Q: What does HSE06 + SOC give for AgAlSnTe4 (I-4, No. 82)?
A: The σ/τ (undoped, 600 K) is 0.00021 ×10¹⁸ per Ω m s and the σ/τ (undoped, 900 K) is 0.0090 ×10¹⁸ per Ω m s.